| crystal | symmetry | theory | remark | E_mix (ref. Ba4Tl3InAs4 and Ba4Tl3InBi4, both Cm) [meV atom⁻¹] |
|---|---|---|---|---|
| monoclinic Ba4Tl3InBi3As | Cm | HSE06 | doubtful: it includes the strain energy of another functional's geometry | 10.68 |